DFT results

We ran r²SCAN+rVV10 on the reaction GeH4(g) + Cl* → GeH3* + HCl(g) (exchange with a surface group; the two bonds swap partners) at a surface Si atom on Si(110)-Cl surface (periodic surface cell, 1.25 nm²) (remark: includes the strain of a crowded layer) and found that its ΔZPE‡ (transition state minus adsorbed state) is -0.05 eV, its zero-point vibrational contribution to the energy of the activated complex, relative to the separated reactants is -0.03 eV, its ZPE shift of the initial-state adsorption energy (before reaction) is 0.02 eV and its change in zero-point energy from the separated reactants to the separated products is -0.01 eV.

We ran r²SCAN+rVV10 on the etch step (*C)3Si(OH) + HF(g) → (*C)3SiF + H2O(g) (HF replacing OH) on 4H-SiC(0001) with all surface Si atoms passivated by one OH each (supercell cross-section 0.98 nm²) (remark: on the hexagonally stacked one of this polytype's two terraces) and found that its ΔZPE‡ (relative to the adsorbed state) is -0.01 eV, its zero-point energy difference, transition state minus isolated reactants is 0.08 eV, its zero-point energy term in the adsorption energy of the pre-reaction complex is 0.09 eV and its ZPE(separated products) − ZPE(separated reactants) is 0.00 eV.